DFT results

Within TPSS, tetragonal Sr2HfSnO6 (P4/m) (remark: doubtful) is found to have a mean electron effective mass of 0.37 m_e.
hexagonal GaP (-0.5% (0001) biaxial strain) was studied in TASK (remark: doubtful), where its mean electron effective mass equals 0.20 m_e. Measurements on GaP (F-43m) find an electron mass of 0.25 m_e (n-type, cyclotron mass, B along [100], pulsed-field cyclotron resonance).
Li2TaNbO6 (P4/m) (at 20 GPa) was studied in PW91, where its mean electron effective mass equals 0.46 m_e.
Within PBE, monoclinic ordered Ga1.5Al0.5O3 (Cm) (+3.6% strain along [100], no Poisson relaxation) is found to have a mean electron effective mass of 0.27 m_e.
hexagonal InGaAlN3 (P63mc) was studied in PBEsol, where its mean electron effective mass equals 0.14 m_e.
Within revPBE, rhombohedral AgAu3O2 (R-3m) (+1.5% (0001) biaxial strain) is found to have a mean electron effective mass of 0.95 m_e.
orthorhombic ordered Sn0.5Ge0.5S (Pmn21) was studied in LDA (VWN) (remark: doubtful), where its mean electron effective mass equals 0.26 m_e.
Mg2Zn3O5 (Imm2) was studied in PBEsol, where its mean electron effective mass equals 0.24 m_e.
Sb2O3 (Fdd2) (on the lattice of Au2O3) was studied in PBE+D4, where its mean electron effective mass equals 0.27 m_e.
Within r2SCAN, orthorhombic Sc3GaAl2N6 (Amm2) ((100)-plane biaxial strain: +2.4%, cell clamped out of plane) is found to have a mean electron effective mass of 0.33 m_e.
Within rev-vdW-DF2, monoclinic ordered GeS0.25Se0.75 (Cm) is found to have a mean electron effective mass of 0.24 m_e.
Within r2SCAN, ScAlO3 (C2/c) (at 12 GPa) (remark: doubtful) is found to have a mean electron effective mass of 2.37 m_e.